DFT results

r2SCAN meta-GGA gives SrRh6Si3As (P-6m2) a magnetization M of 0.00 μB/atom.

the study of adsorption in HSE06+D4 (starting from r2SCAN+rVV10's structures) predicts that a (100) slab of LaSbS3 (#14) has an adsorption energy ΔE_H calculated with HSE06+D4 of 0.64 eV.

r2SCAN meta-GGA predicts that a dilute Zn impurity in CsCl-type FeSi has a Zn solution enthalpy of -0.01 eV, a Zn solution enthalpy at saturation of -0.01 eV and a Zn solute misfit volume ΔV of 1.4 Å^3.

r2SCAN meta-GGA predicts that Nb2V2C3 (#12) has a formation energy per atom of -0.66 eV/atom.

r2SCAN meta-GGA predicts that Sc7Hf16VN16 (Fmmm) (remark: the magnetic order is undecided) has a largest atomic magnetic moment of 1.29 Bohr magnetons, a saturation magnetization of 0.00 T, a magnitude of the spin polarization at the Fermi level of 0.00 % and an energetic preference for ferromagnetism over the lowest-lying alternative ordering of -3 meV per magnetic atom.

r2SCAN meta-GGA predicts that RaAg2S2 (I41/amd) has a formation energy per atom of -1.01 eV/atom.

GGA-PBEsol gives Nb4GaC2 (#194) a shear modulus of 109 GPa and an E of 279 GPa.

r2SCAN meta-GGA gives a (100) slab of NiAsS (#198) (remark: on (100), N next to Ni, H to As) a dissociation barrier of adsorbed NH3 (r2SCAN) of 1.59 eV, a r2SCAN activation energy for NH3 dissociation from the gas phase of 0.93 eV, a final-state energy for NH3 dissociation onto adjacent sites (r2SCAN) of 0.86 eV and a NH3 dissociation TS energy (r2SCAN) of 0.934 eV.

r2SCAN meta-GGA gives the (010) surface of GaAlTe3 (Cc) an E_surf of 0.35 J m-2.

GGA-PBEsol predicts that Ca3Pt2Ga (#227) has a magnetization M of 0.08 μB/atom.

r2SCAN meta-GGA predicts that LiYGe (#189) has a shear modulus of 52 GPa and an E of 122 GPa.

a hydrogen-like model (on r2SCAN+rVV10's band mass) gives Ag in an interstitial position in tetradymite-type Bi2Te2Se (#166) (remark: a hydrogen-like estimate) a donor ionisation energy (EC − ED) of 0.00 eV and a deepest defect transition level, from the nearer of the VBM and CBM of 0.00 eV.